Calculated properties

| formula | symmetry | case | functional | remark | result |
|---|---|---|---|---|---|
| tetragonal Pt4Rh4V | I4/mmm | (110) surface plane, 17.3 Å thick film | DFT (r2SCAN) | - | D(E) averaged from about 0.2 eV below to about 0.2 eV above EF 0.870 states/eV per atom |
| orthorhombic Ag2CdGeS4 | Pmn21 | Mo_Ag center, 1/8 substitution | MACE-MPA-0 (machine-learned potential) | - | substitution energy E_sub 1.86 eV |
| monoclinic FeIr3Ru | C2/m | (100) surface plane, 9.7 Å thick film | TM | - | E_vac − EF 4.99 eV |
| triclinic Cd3Hg2Se4Te | P1 | Ag_Hg center (next to 2 Se and 2 Te), 1/6 substitution | DFT (r2SCAN) | - | lattice constant a 4.369 angstrom; b lattice parameter 6.230 angstrom; lattice parameter c 11.66 angstrom; ⟨d⟩ from the doped site to its 4 NNs 2.682 angstrom; change in average atomic volume -0.915 % |
| PtSe2 | - | Ga_Pt center in a sheet, 1/12 substitution | DFT (r2SCAN) | - | lattice constant a 3.693 angstrom; thickness between the outermost atoms 2.736 angstrom; ⟨d⟩ from the doped site to its 6 NNs 2.593 angstrom; ΔA_atom/A_atom -0.583 % |
| cubic InNiTiZn | F-43m | - | DFT (r2SCAN) | - | E_form -0.23 eV/atom |
| Zr3N2 | R-3c | Pb substituting for Zr, 8.33% Pb | DFT (r2SCAN) | - | lattice constant a 5.717 angstrom; lattice parameter c 15.86 angstrom; ⟨d⟩ from the doped site to its 4 NNs 2.690 angstrom; change in average atomic volume 2.915 % |
| Y4InSnC2 | P-6m2 | - | PET-OMAD-S (machine-learned potential) | - | E_form -0.52 eV/atom |
| hexagonal Cu2GaMg3Y3 | P-62m | (10-10) surface plane, 6.4 Å thick film | hybrid DFT (HSE06) | - | calculated bandgap energy 0.00 eV |
| tetragonal Ag2Au | I41/amd | neutral Ag_Au center, 24 atoms/cell | DFT (r2SCAN) | - | D(E) averaged from about 0.4 eV below to about 0.4 eV above EF 0.285 states/eV per atom |
| PtPd3Au2 | P4/mmm | neutral Au vacancy, 24-atom cell, from the pure elements | r2SCAN-L | doubtful: it includes the strain energy of another functional's geometry | defect formation enthalpy ΔHf 1.01 eV |
| tetragonal AuCuIn4 | P4/mmm | neutral Va_Cu center, 24 atoms/cell | DFT (LDA) | - | D(E) averaged from about 0.4 eV below to about 0.4 eV above EF 0.357 states/eV per atom |
| tetragonal Ca4NPd2 | I4/mmm | neutral N_i center, 35 atoms/cell | DFT (r2SCAN) | - | maximum host-atom displacement 1.032 angstrom |
| tetragonal Al5CuTa2 | P4/mmm | neutral Va_Cu center, 32 atoms/cell | DFT (r2SCAN) | - | D(E) averaged from about 0.4 eV below to about 0.4 eV above EF 0.519 states/eV per atom |
| Mn2TiCrTe6 | R3 | - | DFT (r2SCAN) | - | lattice constant a 7.024 angstrom; lattice parameter c 18.35 angstrom |
| Cd3Zn2Te5 | I-4m2 | (100) surface, 4.5 Å film | DFT (r2SCAN) | - | CBM depth below vacuum 3.13 eV |
| trigonal H6K2NaRh | P-3m1 | neutral K_i center, 30 atoms/cell | hybrid DFT (HSE06) | - | calculated widest band gap in the vicinity of the Fermi level 4.119 eV; calculated HOMO-LUMO energy gap ΔEHL 0.000 eV |
| tetragonal GaIr2SiY | P4/nmm | Lu_Y center, 1/8 substitution | hybrid DFT (HSE06) | - | substitution energy E_sub 0.01 eV |
| RbCsAu4P2 | F222 | - | DFT (r2SCAN) | - | strong optical absorption onset E_onset at 10 μm⁻¹ 1.701 eV; reflectance at 589 nm 40.09 %; refractive index at 589 nm 3.720; refractive index at 193 nm 1.548; extinction coefficient at 193 nm 1.114 |
| monoclinic FeMn2Ni2 | C2/m | - | DFT-PBEsol | - | D(E) averaged from about 0.4 eV below to about 0.4 eV above EF 1.326 states/eV per atom; degree of spin polarisation around EF -9.99 %; maximum site-projected spin moment 2.316 μB; alloy formation enthalpy from the R-3m parent compounds Mn2Fe3 and Mn2Ni3 -1.854 meV/atom |
| tetragonal Cu3NiSc4 | P4/mmm | (110) surface plane, 4.5 Å thick film | hybrid DFT (HSE06) | - | D(E) averaged from about 0.2 eV below to about 0.2 eV above EF 0.700 states/eV per atom |
| rhombohedral BrCsF6 | R-3m | (11-20) surface plane, 11.5 Å thick film | hybrid DFT (HSE06) | - | calculated smallest direct gap 4.854 eV |
| wolframite InNbO4 | - | Na_In center, 1/4 substitution | vdW-DF-cx | doubtful: it includes the strain energy of another functional's geometry | substitution energy E_sub 3.65 eV |
| monoclinic Ca5MgS6 | C2/m | neutral Li_i center, 36-atom host supercell, chemical potentials taken from the elemental phases | SevenNet-0 (machine-learned potential) | - | defect formation enthalpy ΔHf -0.20 eV |
| C38-type AlGeMn | - | Pd_Mn center, 1/8 substitution | hybrid DFT (HSE06) | - | D(E) averaged from about 0.4 eV below to about 0.4 eV above EF 0.266 states/eV per atom; degree of spin polarisation around EF -25.52 %; total magnetization of the cell 23.3 μB; maximum site-projected spin moment 3.672 μB |
| monoclinic AsP6Sb | Pm | - | rev-vdW-DF2 | - | calculated bandgap energy 0.00 eV |
| orthorhombic GeRhZr | Pnma | (010) surface plane, 8.0 Å thick film | vdW-DF2 | - | E_vac − EF 4.14 eV |
| Nb2MoReSe8 | Pmm2 | neutral Re-on-Nb antisite (site 2 of 2), 24-atom cell | r2SCAN+rVV10 | - | avg. 1NN radial relaxation around the defect (+ outward, − inward) -0.054 angstrom; maximum host-atom displacement 0.085 angstrom |
| hexagonal Ga3Ge2PtSr3 | P-62m | - | MACE-MPA-0 (machine-learned potential) | - | lowest zone-center optical phonon frequency (negative if imaginary) 54.21 1/cm |
| PtBi2Se | R-3m | - | SevenNet-0 (machine-learned potential) | doubtful: it relaxed to a cell whose proportions differ from the given one's by over 8%; without LO-TO splitting | highest Γ-point phonon frequency 103 1/cm |
| Cu2Ag4ZnO8 | I4/mmm | - | GAM | - | cell volume per atom 15.6 Å³/atom |
| hexagonal Co2NiPd | P-6m2 | - | DFT (r2SCAN) | - | D(E) averaged from about 0.2 eV below to about 0.2 eV above EF 0.957 states/eV per atom; mean magnitude of the group velocity on the Fermi surface 3.431 10⁵ m/s; degree of spin polarisation around EF -71.46 %; arithmetic mean of the Voigt and Reuss shear moduli 72.49 GPa; Hill-averaged Young's modulus 195.1 GPa; elastic stiffness c11 332.8 GPa |